r2SCAN run on Sr2Mg3AlSn4 [P-4m2] finished: reflectance (450 nm) = 60 %, reflectance (550 nm) = 50 %, reflectance (633 nm) = 48 %, reflectance (650 nm) = 48 %